DFT results

hydroxyl-terminated α-Al<sub>2</sub>O<sub>3</sub>(0001) at a bridging OH coverage of 15.3 nm⁻², Al atom (bonded to 3 C, and to O of the surface) of intact adsorbed AlMe3, adsorbed at an areal density of 0.73/nm²
functional: HSE06 ΔSCF on r2SCAN+rVV10 geometries
remark: its lab check passed, but had no case like this
core-level Al 2p3/2 binding-energy shift (relative to the substrate's own line): -0.62 eV